compound	system	functional	remark	result
GaEt3 adsorbed on hydroxylated monoclinic HfO2(-111), with 2.3 terminal OH, 2.3 bridging OH and 2.3 H2O per nm²	0.76 intact molecules per nm²	r2SCAN+rVV10	a bond of the surface opens	surface deformation energy 0.59 eV; E_def(adsorbate) 0.36 eV; interaction energy between the distorted adsorbate and distorted surface -2.24 eV; E_c^nl contribution to E_ads -0.57 eV
acetic acid adsorbed on α-cristobalite SiO2(101) with 2.4 OSiMe3 and 2.4 OH per nm²	0.61 intact molecules per nm²	r2SCAN+rVV10	distant slab atoms move, so it may depend on the cell's size; one of several forms of this termination; at best metastable, as a reacted form is lower in r2SCAN+rVV10	surface deformation energy 0.19 eV; E_def(adsorbate) 0.04 eV; interaction energy between the distorted adsorbate and distorted surface -1.06 eV; E_c^nl contribution to E_ads -0.29 eV
SiH3Cl on amorphous Al2O3 with 7.2 OH/nm²	0.90 intact molecules per nm²	r2SCAN+rVV10	one small patch, and a learned potential made the glass; the surface is metastable, as it has a lower form; a bond of the surface opens	surface deformation energy 0.47 eV; E_def(adsorbate) 1.11 eV; interaction energy between the distorted adsorbate and distorted surface -2.64 eV; E_c^nl contribution to E_ads -0.29 eV; ΔZPE of adsorption 0.07 eV; ω_max of the adsorbate (harmonic) 2264 cm^-1
MeOH adsorbed on Si(100)-(2×1), with one Cl on each dimer atom	coverage 0.85 per nm², intact	r2SCAN+rVV10	-	surface deformation energy 0.00 eV; E_def(adsorbate) 0.00 eV; interaction energy between the distorted adsorbate and distorted surface -0.23 eV; E_c^nl contribution to E_ads -0.11 eV; ΔZPE of adsorption 0.02 eV; ω_max of the adsorbate (harmonic) 3794 cm^-1